DFT results

r2SCAN+rVV10 predicts that Ta2CO7 [P-1] has a volume of 12.5 Å³/atom.
r2SCAN predicts that As2O5PtSr [C2/c] has a volume of 15.7 Å³/atom.
r2SCAN+U+rVV10 gives Mn2O5Sn2 [P-1] a volume of 13.6 Å³/atom.
HSEsol gives BeLi2Mg4Se6 [I-4] a volume of 22.0 Å³/atom.
r2SCAN+U+rVV10 predicts that CrO3Sb [R-3] has a volume of 14.5 Å³/atom.
r2SCAN predicts that SrCu2F6 [C2/m] has a volume of 14.3 Å³/atom.
r2SCAN gives Co2PdZn2 [P4/mmm] a volume of 12.6 Å³/atom.
r2SCAN+rVV10 predicts that B8Ba4O24Ti3V [R-3c] has a volume of 11.8 Å³/atom.